Mn3Rh2Se8 in C2/m, Co_{Rh}, 1-in-4 replacement
functional: DFT (r2SCAN)
remark: not the ground state
unit-cell parameter a: 12.54 angstrom
unit-cell parameter b: 7.244 angstrom
c lattice constant: 6.523 angstrom
average distance from the dopant site to its 6 nearest neighbors: 2.432 angstrom
relative variation of the volume per atom: -1.398 %

IrGaGe2 in Cmcm
functional: DFT (r2SCAN)
formation energy: -0.19 eV per atom

Nb2W2S5Te3 in P3m1, neutral Te_{S} (site 5 of 5), supercell of 36 atoms
functional: MS-PBEl
N(E) within ~0.4 eV of E_F: 0.458 states/eV per atom

LaAu in Pnma
functional: SCAN
remark: doubtful: it includes the strain energy of another functional's geometry
formation energy: -1.06 eV per atom

TiHf4NbC6 in P3m1, vanadium at the hafnium position (site 1 of 4), 1-in-16 replacement
functional: r²SCAN+SOC
substitution energy E_sub: 1.77 eV

La2Ru3CoGa4 in C222, Cu_{Ru} (site 2 of 3), 1-in-9 replacement
functional: DFT (PBEsol)
substitution energy E_sub: -0.21 eV

CoV in Pm-3m, (1 1 0) surface plane, 6.1 Å thick
functional: DFT (r2SCAN)
remark: doubtful
mean distance to the closest neighbouring atom: 2.458 angstrom
slab thickness between the outermost nuclei: 4.090 angstrom
minimum atomic pair distance r_min: 2.414 angstrom

MnFeCo2Ni4 in C2/m, Ti substituting for Mn, 1 in 4
functional: DFT (PBEsol)
substitution energy E_sub: -1.29 eV

CdSn4Te5 in I4/m
functional: DFT (PBEsol)
N(E) within ~0.2 eV of E_F: 0.129 states/eV per atom
isotropic shear modulus μ (Hill approximation): 24.41 GPa
Hill Young's modulus E_H: 62.69 GPa
C11: 105.6 GPa
C12: 33.06 GPa
C13: 8.91 GPa

Fr2NaInF6 in Fm-3m, (1 1 0) surface plane, 12.7 Å thick
functional: r²SCAN+SOC
remark: doubtful: it includes the strain energy of another functional's geometry
specific surface energy: 0.37 J/m^2

Ba5Bi2O2 in P4/mmm, neutral Va_{Bi} (8-fold site), supercell of 36 atoms
functional: DFT (r2SCAN)
remark: doubtful: the moment doesn't fit the electron count, so bands are partly filled on this k-mesh
M_tot per cell: 0.750 μ_B
largest atomic spin magnetic moment: 0.016 μ_B

Pb5SnS6 in C2/m
functional: DFT (r2SCAN)
unit-cell parameter a: 7.287 angstrom
unit-cell parameter b: 12.62 angstrom
c lattice constant: 7.286 angstrom

WZn6 in Fm-3m, neutral Zn_{W}, 28-site supercell, μ_Zn at the Zn-rich limit
functional: hybrid DFT (HSE06)
remark: doubtful: it includes the strain energy of another functional's geometry
formation enthalpy: 1.54 eV

BaCu2Si in Pmmn, (1 0 0) surface plane, 6.2 Å thick
functional: DFT (r2SCAN)
mean distance to the closest neighbouring atom: 2.566 angstrom
slab thickness between the outermost nuclei: 5.309 angstrom
minimum atomic pair distance r_min: 2.353 angstrom

perovskite YTiO3, Sc_{Y}, 1-in-8 replacement
functional: PBEsol+DMFT
largest screened d-shell local moment in the paramagnetic phase: 0.878 μ_B
largest instantaneous d-shell magnetic moment: 1.337 μ_B

GaSH in P1
functional: DD-RSH-CAM
calculated largest energy gap near the Fermi level: 3.823 eV
calculated HOMO-LUMO gap: 3.823 eV